amorphous InGaZnO4 cooled from the melt at 3 K/ps, Ga atom (with a share of the trapped electrons; neighbours O at 1.87, 1.93 and 1.98 Å; nearest metal Zn at 2.39 Å; 4.47 Å from the defect) at interstitial H (charge -1; as a hydroxyl; nearest metals Ga at 2.4 Å, Zn at 2.5 Å, Zn at 2.6 Å, In at 2.7 Å and In at 2.8 Å) by HSE06 on r2SCAN geometries (remark: such values missed their lab check; a learned potential made the glass; metals trap two of the electrons, and in HSE06 such forms are almost never as stable as charge +1; includes a lasting rearrangement of the glass) => gallium-71 quadrupolar coupling C_Q -22.5 MHz, η (EFG) 0.68